Computed values

Task: estimate the r2SCAN+rVV10 result for a surface O atom (bonded to 2 Al, and to B of the adsorbate; 0.5 Å above the adsorbate-free surface's top heavy atom; one of 2 alike) beside reacted BCl3 (split into BCl2 (on Al and O) and Cl (on Al)) on bare α-Al2O3 (0001) substrate (coverage 0.73 per nm²) (remark: other products may be lower).
Answer: shortest O–Al bond 1.86 angstrom, largest bonded O–Al distance 2.04 angstrom and O–B(ads) bond length 1.40 angstrom